Simulation summary

Within BLYP, B$_{2}$AlSb$_{3}$ in P3m1, no. 156 is found to have an atomic volume of 23.3 Å³ per atom.
ordered AlAs$_{0.5}$Sb$_{0.5}$ in P3m1, no. 156 ((0001)-plane biaxial strain: +1%) was studied in PBEsol, where its atomic volume equals 26.4 Å³ per atom.